Computed values

With r2SCAN+rVV10, we obtain for SrO (100) (Fm-3m) on an AlNbO4 (001) (C2/m) substrate a work of separation of 0.843 J/m², a shortest distance across of 1.86 Å and an interface dipole of -1.70 eV.

With DFT-r2SCAN, we obtain for AlRh on an amorphous HfO2 substrate (remark: a learned potential made the glass) a work function of the parted electrode of 4.27 eV and a unrelaxed work of separation of 1.95 J/m².